DFT results

r2SCAN+rVV10 gives the etch step (*O)2SiF2 + H2O(g) + H2O(g) → (*O)SiF2(OH) + *OH + H2O(g) (H2O breaking the Si-O back bond, with a second H2O as the proton's relay; once the site has reacted with 1 HF) on hydroxylated (101) face of α-cristobalite (SiO2) bearing 4.9 Q³ silanols per nm² (lateral cell size: 1.63 nm²) (remark: the saddle covers only a later part of the step; the saddle covers only part of the step; so low a frequency is only rough) a ν_imag(TS) (lower bound) of 120 cm^-1. r2SCAN+rVV10 predicts that the etch step (*Si)GeH2(OH) + H2O(g) → *SiH + GeH2(OH)2(g) (H2O breaking the last Ge-Si back bond) on Si(111) surface with each topmost Si atom bonded to one H atom (lateral cell size: 1.15 nm²) (remark: the reference surface relaxed to a lower form; so low a frequency is only rough) has a ν_imag(TS) (lower bound) of 135 cm^-1.